With r2SCAN, we obtain for Hf₀.₅Zr₀.₅O₂, tetragonal, S.G. P42/nmc, cation sites 12.5% Y and 6.25% Mo (no applied stress, one SQS realization with cell contents Hf₁₃Zr₁₃Y₄Mo₂O₆₄) (remark: the same calculation in r2SCAN+rVV10 missed its lab check; the tetragonal cell is distorted, and is tetragonal only on average) an energy relative to the polar Pca21 phase of -9.9 meV per formula unit.
With r2SCAN+rVV10, we obtain for an unsaturated bond on a Ga atom bonded to three As atoms, close to the interface of Al₂O₃ on In₀.₅Ga₀.₅As(110) (1.2 Å into the In0.5Ga0.5As from interface 1, the upper (110) face of In0.5Ga0.5As against Al2O3, total charge 0, reaction: Ga-H + H2O → Ga-OH + H2) (remark: one path at one site in one model; not checked against measurements) an energy of the initial state relative to the neutral passivated site alone and H2O in the gas of -0.78 eV and an energy of the transition state relative to the neutral passivated site alone and H2O in the gas of 0.04 eV.
Calculations on the aqueous oxidation of the Si-Si bond of SiHF-Si on an edge of a ten-atom cage cut from silicon and capped with H, as on a (100) face (a cluster model of silicon) by H2O2 with F⁻ (3 further explicit waters, etchant at 1 mol/L, its parts already together, multistep oxidation) with ωB97M-V/SMD//B3LYP-D4 (remark: this method missed its lab check; no saddle was found, so a constrained structure stands in for it) yield a Gibbs energy of the first transition state relative to the separated reactants (Si-O forms, 25 °C) of 32.4 kJ/mol.
With HSE06 ΔSCF on r2SCAN+rVV10 geometries, we obtain for a surface Cu atom (bonded to O, and to Cl of the adsorbate; 0.7 Å below the adsorbate-free surface's top heavy atom) beside reacted SiHCl3 (split into Cl2HSi (on Cu and O) and Cl (on Cu)) on clean Cu₂O(111) (adsorbate coverage of 0.81 per nm²) (remark: its lab check passed, but had no case like this; another termination may be more stable; the surface is metastable, as it has a lower form; includes a rearrangement of the slab; its calibration, in a metal, may not carry over; other products may be lower; less sure for a transition metal in a compound) a core-level Cu 2p3/2 binding energy (from the vacuum level of the adsorbate-free surface, calibrated to one measured line) of 937.80 eV.
With BEEF-vdW on rev-vdW-DF2 geometries, we obtain for an ordered monolayer of the amine C4H11N (R-NH2 → RNH2*, R = butyl) on bare β-Ga2O3(010) (remark: this kind of calculation missed its lab check; at one density or more, includes a rearrangement of the surface) a packing density with the lowest energy per molecule (out of 1.46, 2.91 and 4.37) of 1.46 molecules/nm².
Calculations on the (V_Te + V_Cd) complex in zinc-blende CdTe (space group No. 216) (minimum-energy configuration at every charge state) with HSE06 (remark: not checked against measurements) yield a change in formation energy at a hydrostatic volume change of -1.5% (charge 0) of -19 meV, a change in formation energy at a hydrostatic volume change of +1.5% (charge 0) of -3 meV, a change in formation energy at -2% biaxial strain in the (001) plane in the most favourable orientation (charge 0) of -42 meV, a change in formation energy at +2% biaxial strain in the (001) plane in the most favourable orientation (charge 0) of -24 meV, a change in formation energy at -1% strain under uniaxial stress along [110] in the most favourable orientation (charge 0) of -10 meV and a change in formation energy at +1% strain under uniaxial stress along [110] in the most favourable orientation (charge 0) of -7 meV.
Calculations on the gas-phase dissociation Hf(vinyl)(NMe2)3⁻ → Hf(vinyl)(NMe2)2 + NMe2⁻ with ωB97M-V//ωB97X-D3(BJ) (remark: not checked against measurements; the ion is at best metastable) yield a dissociation energy at 0 K of 3.35 eV.
With r2SCAN-D4/SMD//B3LYP-D4 with no outer waters, we obtain for the aqueous conversion of [Hf(C4H3O5)(OH)(H2O)3] (distorted capped octahedral, singlet, ligand bound by 1 alcohol O and 2 carboxyl O) to [Hf(C4H4O5)(OH)2(H2O)2] (pentagonal bipyramidal, singlet, ligand bound by 1 alcohol OH and 2 carboxyl O, protonated at coordinated alcohol O) (balanced by liquid water; ligand, in any protonation state: L-malate) (remark: not checked against measurements) a standard Gibbs energy change at 25 °C of -4.3 kJ/mol.
With r2SCAN, we obtain for an O atom (bonded to 3 Ga; 2.98 Å from the defect) at interstitial H (charge -1; as a hydroxyl; nearest metals Ga at 2.4 Å, Ga at 2.7 Å, In at 2.7 Å, Ga at 2.8 Å and In at 3.2 Å) in amorphous indium gallium oxide with an atomic In:Ga ratio of 1:5 (remark: not checked against measurements; a learned potential made the glass; it may ionize in a larger cell; metals trap two of the electrons, and in HSE06 such forms are almost never as stable as charge +1; without the cell's charged background, about 0.2 eV higher per unit of positive charge; with the core hole its sign may differ) an initial-state O 1s binding-energy shift (relative to its element's mean in the defect-free film) of -0.55 eV and an initial-state O 1s binding-energy shift (relative to the same atom without the defect) of -0.85 eV.
Calculations on the band of the bend of OH bonded to Si (mixed with the Si-O stretch of OH bonded to Si; motion of the slab's own bonds; the higher in wavenumber of 2 such; 2 modes per cell) at the reacting site before the step O-SiMe3* + AlMe3 → O-AlMe2* + SiMe4 (earlier: SiMe3(NMe2) binds at O-H and loses NMe2 as HNMe2) on α-cristobalite SiO2(101) with 4.9 single silanols per nm² (1.6 nm² cell) with PBEsol (remark: such values missed their lab check in r2SCAN+rVV10) yield a harmonic wavenumber (intensity-weighted mean) of 978 cm-1.
Calculations on the AbBcBbA BcCaCcB to AbBcBbA CaAbAaC sliding transition of a parallel WSi₂N₄ bilayer (under 2 GPa of vertical compressive stress, atomic planes lettered upward, capitals mark anions) with optB86b-vdW (remark: not checked against measurements; this method probably binds layers somewhat too strongly) yield a sliding barrier of 19.03 meV per unit cell and a sliding barrier per area of 2.598 meV/Å².
Calculations on Ru(Me-amd) adsorbed on Ru(10-15) precovered with 13.3 O per nm² (1.35 nm² cell, Me-amd: N,N'-dimethylacetamidinate) with rev-vdW-DF2 (remark: this method missed its lab check on clean surfaces; the layer rearranges into a higher form than its reference, and a lower one may exist; the search may have missed a lower arrangement of the layer; it binds differently on the clean surface) yield a change in adsorption energy from the clean surface (positive if weaker) of 1.76 eV.
With HSE06 ΔSCF on r2SCAN+rVV10 geometries, we obtain for a C atom (bonded to 3 H and In; one of 3 alike) of intact adsorbed InMe3 on bare anatase TiO2(101) (coverage 0.86 per nm²) (remark: not checked against measurements) a core-level C 1s binding-energy shift (relative to C bonded to 3 H and In in gaseous InMe3) of -1.00 eV.
Calculations on the band of the bend of SiH bonded to three Si (8 modes per cell) beside the reacting site before the step GaCl3(g) → GaCl2* + Cl* (at two bonded surface atoms (bare Si and bare Si)) on Si(110) with adsorbed H covering the rest of the surface (1.3 nm² supercell) with PBEsol (remark: not checked against measurements) yield an infrared intensity (per cell, field normal to the surface) of 3.2 km/mol.
Calculations on a Ga atom (bonded to 4 O; 3.34 Å from the defect) at an O vacancy holding one H (charge -1; as H on metal; the missing O was bonded to 1 In and 3 Zn; nearest metals In at 1.6 Å, Zn at 2.0 Å, Zn at 2.0 Å, Zn at 2.2 Å and Zn at 3.1 Å) in amorphous In-Ga-Zn-O (In:Ga:Zn = 2:1:3) with r2SCAN (remark: such values missed their lab check; a learned potential made the glass; it may ionize in a larger cell; metals trap two of the electrons, and in HSE06 such forms are almost never as stable as charge +1) yield a quadrupole coupling C_Q of ⁷¹Ga of 12.1 MHz and a field-gradient asymmetry η of 0.28.
Calculations on the (Oᵢ + V_Ge) complex in zinc-blende Si₀.₅Ge₀.₅ (ordered-alloy cell, spin magnetization 0 μB with defect charge 0 and 1 μB with defect charge -1, defect charge -1 taken in a metastable atomic arrangement) with HISS (remark: such barriers missed their lab check, and real ones can be far lower) yield a Marcus capture barrier (electron capture at charge 0) of 0.23 eV, a classical capture barrier from the configuration-coordinate curves (hole capture at charge -1) of 1.64 eV and a Marcus capture barrier (hole capture at charge -1) of 0.47 eV.